Calculated properties

Task: estimate the r2SCAN+rVV10 result for Hf(OMe)4 adsorbed on dried amorphous SiO2, with strained, exposed Si and 1.4 free OH per nm² (coverage 0.69 per nm², intact) (remark: one small patch, and a learned potential made the glass; the surface is metastable, as it has a lower form; at best metastable, as a reacted form is lower in r2SCAN+rVV10).
Answer: deformation energy of the surface 2.35 eV, deformation energy of the adsorbate 1.29 eV, interaction energy of the deformed adsorbate and surface -6.69 eV and nonlocal dispersion term of the adsorption energy -0.50 eV

Q: What does r2SCAN+rVV10 give for SiH<sub>2</sub>I<sub>2</sub> on the fully Si–OH terminated 4H-SiC(0001) surface (coverage 1.02 per nm², intact) (remark: not checked against measurements; an idealized termination)?
A: The adsorption energy (negative if bound) is -0.40 eV.